Simulation summary

Al2TaHf3C2 (P3m1); HSE06 hybrid DFT; electronic density of states near the Fermi level (within about 0.4 eV) 0.257 states/eV per atom
thortveitite-type Sc2Ge2O7 (C2/m), Se(O) center (site 2 of 3), 1 in 21; r2SCAN+rVV10; calculated largest energy gap near the Fermi level 3.733 eV; calculated ε(lowest unoccupied) − ε(highest occupied) 3.733 eV